Simulation summary

1. gas-phase dissociative electron attachment e⁻ + BMe2(dmp) → BMe2⁻ + dmp, dmp: 3-dimethylaminopropyl: CCSD(T)//ωB97X-D3(BJ) (remark: not checked against measurements) thermochemical threshold at 0 K 4.86 eV
2. tetragonal Al3Hf (space group I4/mmm, no. 139), freestanding [001]-oriented nanowire, 0.77 nm in diameter,, D0_22, 24-atom repeat unit (Al18Hf6): RPBE on rescaled r²SCAN geometries (remark: partly reconstructed from the ideal cut; functionals differ widely on its moments; its moments gain little, and may vanish with more k-points) max. site magnetic moment 0.00 μB
3. a-InGaO (In:Ga = 1:1), O vacancy holding one H (charge 0; as H on metal; the missing O was bonded to 1 In and 2 Ga; nearest metals Ga at 2.0 Å, Ga at 2.3 Å, In at 2.4 Å, In at 2.7 Å and In at 3.5 Å): DFT (r2SCAN) (remark: not checked against measurements; a learned potential made the glass; this form is never the stable one in HSE06) standard deviation of the full EPR spectrum due to In, Ga and H hyperfine splittings 287.5 mT, second-moment width √M2 of the full In, Ga and H ESR hyperfine envelope omitting the nucleus with the largest share of M2 28.0 mT, effective fraction of the ~180-atom cell over which the spin is delocalised (participation ratio) 0.043
4. P42/nmc-phase Hf0.5Zr0.5O2 whose cation sites are 18.8% Ho and whose O sites are 4.69% vacant, the vacancies compensating the dopant, 0 GPa, Hf13Zr13Ho6O61 quasirandom supercell, single configuration: DFT-PBEsol (remark: not checked against measurements; the tetragonal cell is distorted, and is tetragonal only on average; nearer to cubic than to tetragonal) shortest axis of the pseudocubic unit cell 5.116 Å, intermediate pseudo-cubic cell parameter 5.126 Å, longest pseudocubic lattice constant 5.126 Å
5. (111) face of TiN with a full O adlayer, one-third H-capped, occupying the positions of the missing next N layer, C atom (bonded to 3 F and C; one of 2 alike) of intact adsorbed hexafluoroacetylacetone (enol), at a coverage of 1.08/nm²: r²SCAN ΔSCF on r²SCAN+rVV10 geometries (remark: not checked against measurements; an idealized termination; a bond of the surface opens) core-level C 1s binding-energy shift (relative to C bonded to 3 F and C in gaseous Hhfac, a mean over 2 such atoms, after adding the adsorbate-free surface's work function) -3.51 eV, initial-state part of the C 1s shift (relative to C bonded to 3 F and C in gaseous Hhfac, a mean over 2 such atoms, after adding the adsorbate-free surface's work function) -1.85 eV, final-state (screening) part of the C 1s shift (relative to C bonded to 3 F and C in gaseous Hhfac, a mean over 2 such atoms, after adding the adsorbate-free surface's work function) -1.66 eV
6. MoF6 adsorbed on GaN(0001), with OH on three in four of the top Ga atoms and H2O on the rest, coverage 0.95 per nm², reacted: MoOF6 (with O from the surface, on Ga): r²SCAN+rVV10 (remark: not checked against measurements; the slab has an unscreened polarization field; the surface is metastable, as it has a lower form; other products may be lower) reactive chemisorption energy, gas-phase reference (negative = exothermic) -2.23 eV
7. interstitial B at the Si-terminated NiSi2(111)/Ti-terminated TiN(111) coincidence interface, most stable interstitial site that displaces no host atom, one solute atom per 0.88 nm², matched at 7:12 surface cells, rotated by 10.9°, TiN strained by -2.8% and -2.8%: DFT (r2SCAN) (remark: not checked against measurements; an idealized interface, with no sites tried inside the TiN) segregation energy referenced to an interstitial site in bulk NiSi2 (negative values favor segregation) -3.15 eV
8. formation of Ru(SiCl3)Cl(CO)3 from RuCl2(CO)3 and SiCl2 via gas-phase insertion: PBE0-D3(BJ)//ωB97X-D3(BJ) (ωB97X-V for some structures) (remark: the same calculation in ωB97M-V missed its lab check on activation energies) enthalpy of the singlet transition state for step 2 of 2 relative to the separated reactants at 298 K -224.8 kJ mol⁻¹
9. amorphous In-Ga-Zn-O (In:Ga:Zn = 10:1:1), O atom (bonded to 2 In and 1 Ga; 3.65 Å from the defect) at interstitial H (charge +1; as a hydroxyl; nearest metals In at 2.7 Å, In at 2.7 Å, In at 2.7 Å, In at 3.2 Å and In at 3.2 Å): DFT (r2SCAN) (remark: not checked against measurements; a learned potential made the glass; the structure isn't a minimum in HSE06; without the cell's charged background, about 0.2 eV higher per unit of positive charge; with the core hole its sign may differ) initial-state O 1s binding energy relative to the average for oxygen in the defect-free film -0.56 eV, O 1s binding energy shift in the initial-state approximation, relative to the same atom without the defect 0.12 eV
10. wurtzite cadmium sulfide (space group P63mc, no. 186), Re_Cd: DD-RSH-CAM (remark: spin-orbit coupling matters here, and is left out; less sure for a partly filled d or f shell) triple donor level (3+/2+) above Ev 0.71 eV, triple donor level (3+/2+) below Ec 2.10 eV, double donor level (2+/+) above Ev 1.25 eV, double donor level (2+/+) below Ec 1.56 eV, donor level (+/0) above Ev 1.91 eV, donor ionization energy (+/0) 0.90 eV
11. a-InGaO (In:Ga = 1:5), Ga atom (bonded to 4 O at 1.84 to 1.88 Å) (the lower in coupling of 2 such), undefected host, quenched structure no. 8: HSE06 on r²SCAN geometries (remark: such values missed their lab check; a learned potential made the glass) nuclear quadrupole coupling constant C_Q of ⁷¹Ga -16.6 MHz
12. substitutional C on the Si site near the SiO2/4H-SiC(11-20) interface, site coordinated to 4 C in the 4H-SiC layer, at a distance of 2.3 Å from interface 1: TASK (remark: one site in one model; shallow levels aren't counted) stable net charge throughout the forbidden gap of the 4H polytype of SiC 0.00 e
13. gaseous MoCl6, name: molybdenum hexachloride: G0W0@ωB97X-D3(BJ)//ωB97X-D3(BJ) (remark: not checked against measurements) IE of occupied level 1, numbered from the top with degenerate levels merged 11.1 eV, IE of occupied level 2, numbered from the top with degenerate levels merged 11.8 eV, IE of occupied level 3, numbered from the top with degenerate levels merged 13.4 eV, IE of occupied level 4, numbered from the top with degenerate levels merged 14.4 eV, IE of occupied level 5, numbered from the top with degenerate levels merged 14.8 eV, IE of occupied level 6, numbered from the top with degenerate levels merged 15.2 eV
14. O_i in amorphous InGaZnO4 with a low mass density of 5.53 g/cm³, site average: HSE06 + transition-state theory with r²SCAN prefactors (remark: a learned potential made the glass; not checked against measurements; it may sooner change its charge at some sites; a lower hop is often missed) log₁₀(k/s⁻¹) for the lowest-barrier hop of the excess oxide ion, q = -2, 100 °C -0.6, log₁₀(k/s⁻¹) for the lowest-barrier hop of the excess oxide ion, q = -2, 250 °C 3.2, log₁₀(k/s⁻¹) for the lowest-barrier hop of the excess oxide ion, q = -2, 400 °C 5.4
15. first transition state in the aqueous cleavage of the B-N bond of B(NH2)2-NHB(NH2)2 (a cluster model of boron nitride) by H3PO4, 3 further explicit waters, etchant at 1 mol/L, associative path; at this point: B-O forms and H transfer: B3LYP-D4/C-PCM B–N(leaving group) distance 1.432 Å, modulus of the imaginary frequency ωi 188 1/cm, forming B–O bond distance 2.114 Å, ∠(forming bond, bond to LG) 101 deg
16. the reaction BH3* → BH2* + H* on Mo(110) precovered with 10.7 O per nm², 1.12 nm² cell: r²SCAN+rVV10//rev-vdW-DF2 (remark: the same calculation in rev-vdW-DF2 missed its lab check on clean surfaces' barriers; the layer has a lower arrangement that the search missed; the layer rearranges into a higher form than its reference, and a lower one may exist; any barrier to entering the layer is left out) ETS relative to the gas-phase reactant -2.26 eV
17. CdI2-type hafnium disulfide, Pt_Hf: DD-RSH-CAM zero-phonon line (ZPL) for hole capture at q = -1 1.78 eV
18. hydrogen ingress at the Al/Ru-terminated (110) face of RuAl, weakest-bound H adatom, 10.5/nm² coverage (8 per cell), rest still adsorbed on the surface, transfer from the most stable surface site to the most stable site at most 2.15 Å deep, no tunneling correction: RPBE + harmonic transition-state theory on rescaled rev-vdW-DF2 geometries and vibrations (remark: not checked against measurements) base-10 logarithm of the rate constant in s⁻¹ at 200 °C 2.3, base-10 logarithm of the rate constant in s⁻¹ at 300 °C 4.2, base-10 logarithm of the rate constant in s⁻¹ at 400 °C 5.5
19. H-passivated Si(111) (one H per top Si) after 7.8 per nm² of H-to-F exchange, one impact of a neutral 25 eV Ar atom, θ = 0°, impact point 0.1 Å from the uppermost Si atom, impact parameter 0.10 Å to an F at +1.6 Å and 0.10 Å to an Si at 0 Å relative to the top, Ts = 0 K, depth positive below the highest host atom, negative above: r²SCAN molecular dynamics (remark: one trajectory, not a mean) projectile kinetic energy Ek at time 1.2 fs 25.00 eV, projectile kinetic energy Ek at time 7.1 fs 24.85 eV, projectile kinetic energy Ek at time 13 fs 22.89 eV, projectile kinetic energy Ek at time 20.5 fs 9.44 eV, projectile kinetic energy Ek at time 21.9 fs 6.63 eV, projectile kinetic energy Ek at time 51.2 fs 0.50 eV
20. pristine Ta(110), ordered monolayer of the alkyne C20H38 (R-C≡CH → RCC* + ½ H2, R = octadecyl), grafting density 3.72 molecules/nm², 2 per simulation cell: r²SCAN+rVV10 on rev-vdW-DF2 geometries (remark: this kind of calculation missed its lab check; such changes were mostly too negative) Φ_coated − Φ_uncoated -1.12 eV
21. wurtzite AlN (space group P63mc), Be on Al's site next to C on N's site, charge -1, spin 1/2, about C3v symmetry, nucleus: N with 1 Be at 1.77 Å and 3 Al at 1.88 to 1.89 Å, 3.09 Å from the atom with the most spin, mean of 3 alike: hybrid DFT (HSE06) isotropic hyperfine parameter A_iso of ¹⁴N 5.92 MHz, nitrogen-14 anisotropic hyperfine parameter (A∥ − a)/2 1.72 MHz, CQ(¹⁴N) -0.26 MHz, quadrupolar asymmetry parameter ηQ 0.40, local spin population from Voronoi analysis 0.031 electrons, atomic s spin population ρs (PAW sphere) 0.002 electrons
22. alpha-quartz silica (space group P3221, no. 154), Ir_Si, charge -2, spin 1/2, about C1 symmetry, nucleus: O with 2 Si at 1.59 to 1.64 Å, 4.35 Å from the atom with the most spin: hybrid DFT (HSE06) isotropic part of the ¹⁷O hyperfine tensor -2.27 MHz, ¹⁷O anisotropic hfi parameter (A∥ − a)/2 -0.46 MHz, eQV_zz/h at the ¹⁷O nucleus -5.09 MHz, quadrupolar asymmetry parameter ηQ 0.36, local spin population from Voronoi analysis 0.003 electrons, local p-channel spin population (PAW-sphere projection) 0.001 electrons
23. reaction Co(iPr-dad)2* → Co(CH3CH(CH3)NCHCNCH(CH3)CH3)(iPr-dad)* + H* on Co/Si-terminated CoSi(100) precovered with 3.8 I per nm², 1.56 nm² cell, iPr-dad: 1,4-diisopropyl-1,4-diazabutadiene: r²SCAN+rVV10//rev-vdW-DF2 (remark: the same calculation in rev-vdW-DF2 missed its lab check on clean surfaces' barriers; the energy of spin polarization is rev-vdW-DF2's; the search may have missed a lower arrangement of the layer; the slab's lower magnetic state isn't used) activation energy from the adsorbed reactant 1.00 eV
24. MoI4* dissociation to MoI3* + I* on the (112) face of Si-terminated tetragonal MoSi2 carrying 4.0 N(CH3)2 per nm², slab area 1.24 × 10⁻¹⁴ cm² per cell: harmonic transition-state theory on r²SCAN+rVV10//rev-vdW-DF2 (remark: the same calculation in rev-vdW-DF2 missed its lab check on clean surfaces' barriers; it may split as it lands; the saddle has no imaginary mode on a rigid slab; the layer rearranges into a higher form than its reference, and a lower one may exist; may be too fast, as any rise to the separated fragments isn't counted) decadic logarithm of the forward rate coefficient in s⁻¹ at 200 °C 5.7, decadic logarithm of the forward rate coefficient in s⁻¹ at 300 °C 6.8, decadic logarithm of the forward rate coefficient in s⁻¹ at 400 °C 7.5
25. hexagonal lanthanum oxide (space group P-3m1, no. 164), Sr_La–Hf_La complex, charge +1, spin 1/2, about C1 symmetry, nucleus: Sr with 6 O at 2.41 to 2.76 Å, part of the defect, 5.46 Å from the atom with the most spin: r²SCAN on HSE06 geometries (remark: a lower, rearranged state exists; the isotropic part lacks core polarization) isotropic ⁸⁷Sr hyperfine coupling constant 0.28 MHz, ⁸⁷Sr anisotropic hyperfine coupling b (A∥ = a + 2b) -0.03 MHz
26. the reaction 1/3 [CuCl]3(g) + 1/2 chd(g) → Cu(s) + 1/2 C6H6(g) + HCl(g), chd: 1,3-cyclohexadiene: rev-vdW-DF2 (remark: this method missed its lab check, putting depositions too far uphill) reaction energy from total electronic energies -0.33 eV, reaction free energy at 200 °C with each gas at 1 bar -0.76 eV, reaction free energy at 300 °C with each gas at 1 bar -0.83 eV, reaction free energy at 400 °C with each gas at 1 bar -0.90 eV
27. OH/TiC(100) adsorption system with a bare substrate, coverage 0.82 per nm², reacted: split into O (on C and Ti) and H (on C), 1 O-H bond opened: rev-vdW-DF2 (remark: the same calculation in r2SCAN+rVV10 missed its lab check; other products may be lower) reactive chemisorption energy, gas-phase reference (negative = exothermic) -3.66 eV
28. a-GaZnO (Ga:Zn = 5:1), O atom (neighbours Ga at 1.84 Å (which has 4 O), Ga at 1.87 Å (4 O), Ga at 1.97 Å (5 O); 3.14 Å from the defect) at an O vacancy (charge +2; the missing O was bonded to 3 Ga; nearest metals Ga at 1.5 Å, Ga at 2.0 Å, Ga at 2.8 Å, Ga at 3.0 Å and Ga at 3.4 Å): HSE06 ΔSCF on r²SCAN geometries (remark: not checked against measurements; a learned potential made the glass; without the cell's charged background, about 0.2 eV higher per unit of positive charge) O 1s XPS binding energy shift vs. the mean over O atoms in the defect-free film -0.11 eV
29. Ir(111), with a quarter layer of O in fcc hollows (2×2), band of the C-H stretch of CH bonded to two C and Ru (the higher in wavenumber of 2 such; 8 modes per cell) at the reacting site after the step RuCp2 → C10H9Ru* + H* (RuCp2 dissociates at a C-H bond of a ring), 1.0 nm² cell: DFT-PBEsol (remark: the product may have lower forms) average length of the stretching bonds 1.091 Å
30. V_O in a-In-W-O (In:W = 5:1), site average, EF at the conduction-band edge, referenced to ½O2: HSE06 (relaxed in HSE06) (remark: a learned potential made the glass; not checked against measurements; single trapped electrons weren't searched, and may be lower in hybrids; at some sites another trap is over 1 eV lower) defect formation energy E^f[X^q] for q = 0 3.51 eV
31. antiparallel bilayer of CdI2-type ZnBr2 on PtSe2 with its upper layer shifted 5/6 of the cell's long diagonal from AbC CbA stacking, bottom-up stacking notation with anions in capitals, lattice-matched by strain, the AbC AcB registry lies at 1/3: r²SCAN+rVV10 (remark: not checked against measurements) stacking energy ΔE_stack relative to the AbC AcB registry 35.45 meV per unit cell, vdW gap d_vdW (atomic plane to atomic plane) 3.589 Å, change in electrostatic potential from the bottom vacuum to the top vacuum 112.3 mV
32. an O vacancy near the interface of amorphous SiO2 on β-Ga2O3(-201), 3.0 Å into the β-Ga2O3 from interface 2, at a site bonded to 4 Ga: hybrid DFT (HSE06) (remark: one site in one model) total spin magnetisation in charge state -1 1 μB, smallest Ga-Ga interatomic distance across the vacant site (charge state -1) 2.56 Å, maximum Hirshfeld spin moment on a single atom (Ga), charge state -1 0.55 μB